Simulation summary

Calculations on H atom adsorbed on Ru–Si-terminated CsCl-structured RuSi(110) bearing 3.1 Cl/nm² (0.97 nm² cell) with RPBE//rev-vdW-DF2 (remark: the same calculation in rev-vdW-DF2 missed its lab check on clean surfaces) yield a reaction energy of formation from gaseous H2 of -0.13 eV and a coverage-induced change in adsorption energy from the clean surface (positive if weaker) of -0.04 eV.

Calculations on an O atom (neighbours Ga at 1.83 Å (which has 4 O), Ga at 1.84 Å (4 O), In at 2.19 Å (6 O)) in amorphous In-Ga oxide (In:Ga = 1:5) (defect-free, quenched sample 6, 1 eV broadening, energy scale calibrated to ZnO's measured peak) with LAK with a full core hole on r2SCAN geometries (remark: not checked against measurements; a learned potential made the glass) yield a maximum cross-section σ_max of the 1st of 2 O K-edge absorption peaks of 1.06 Mb and a peak absorption cross section at the oxygen K edge (2nd peak out of 2) of 0.37 Mb.

Calculations on Cu on Nb's site in B-Nb2O5 (C2/c) with DFT-HSE06 yield a nearest-neighbor Cu-O distance (charge state +3) of 1.91 Å, a distance of the Cu atom from the lattice site, charge +3 of 0.43 Å, a nearest-neighbor Cu-O distance (charge state +1) of 1.86 Å, a distance of the Cu atom from the lattice site, charge +1 of 0.50 Å, a nearest-neighbor Cu-O distance (charge state 0) of 1.93 Å and a distance of the Cu atom from the lattice site, charge 0 of 0.36 Å.

With HSE06 ΔSCF on r2SCAN+rVV10 geometries, we obtain for an In atom (in C2H6In; bonded to 2 C, and to O of the surface) of reacted InMe3 (split into C2H6In (on O) and C2H6 (with CH3 from the slab, with no bond to the surface)) on SiO2(101) (α-cristobalite, 4.9 OCH3 nm⁻²) (coverage 0.61 per nm²) (remark: not checked against measurements; other products may be lower) an In 3d5/2 binding energy shift relative to In bonded to 3 C in gas-phase trimethylindium of -0.90 eV.

Calculations on an O atom (neighbours Zn at 2.00 Å (which has 4 O), In at 2.11 Å (5 O), In at 2.17 Å (5 O), In at 2.26 Å (4 O); 2.55 Å from the defect) at an O vacancy with one H 2.4 Å away (charge 0; as H on metal; the missing O was bonded to 2 In and 2 Zn; the metals nearest to the vacant site are In at 1.8 Å, In at 2.0 Å, In at 2.5 Å, Zn at 2.5 Å and Zn at 2.8 Å) in amorphous phase of In-Ga-Zn-O with 5:1:6 cation stoichiometry with LAK on r2SCAN geometries (remark: a learned potential made the glass; it may ionize in a larger cell; this form is never the stable one in HSE06) yield a s-orbital spin population in the atom's PAW sphere of 0.005 electrons and an on-site p spin magnetisation within the PAW radius of 0.046 electrons.

With r2SCAN on HSE06 geometries, we obtain for a Mg-vacancy complex in diamond (carbon) (charge -3, spin 1/2, about Ci symmetry, nucleus: C with 4 C at 1.53 to 1.55 Å, 2.42 Å from the atom with the most spin, mean of 2 alike) (remark: in a test radical the isotropic part was over 25% off the all-electron value) an isotropic ¹³C hyperfine coupling constant of 11.7 MHz and a ¹³C anisotropic hyperfine parameter b (A∥ = a + 2b) of 2.06 MHz.

Calculations on Os substituting for Ti in rutile titania (charge +2, spin 1, about C2h symmetry, nucleus: Ti with 6 O at 1.84 to 2.09 Å, 3.05 Å from the atom with the most spin, mean of 2 alike) with PBEsol on HSE06 geometries (remark: hardly checked against measurements for such a metal) yield an isotropic HFCC of titanium-47 of -6.19 MHz and an axial component of the ⁴⁷Ti hyperfine tensor, (A∥ − a_iso)/2 of -0.75 MHz.

With PBE0-D3(BJ)/SMD//B3LYP-D4, we obtain for the aqueous Hf(OH)3-OHf(OH)3 + HF reaction (Hf–O cleavage, HfO2 cluster model) (2 further explicit waters, etchant at 1 mol/L, a path on which the metal first binds the new group) (remark: this method missed its lab check; includes the metal's uptake of water; the metal may hold too few waters; forms with a further bridge, which can be much lower, were left out) a relative Gibbs energy of the pre-reactive complex (25 °C, separated reactants as zero) of -46.9 kJ/mol, a ΔG‡(TS1) vs. separated reactants (Hf–F formation + H transfer, 25 °C) of -23.5 kJ/mol, a relative free energy of the pre-cleavage intermediate carrying a new non-aqua ligand on the metal (25 °C, sum of isolated reactants set to zero) of -100.5 kJ/mol, a Gibbs energy at 25 °C of the second transition state, where the hafnium–oxygen bond breaks, referenced to infinitely separated reactants of -56.2 kJ/mol and a free energy of the product complex with respect to the isolated reactants at 25 °C of -61.9 kJ/mol.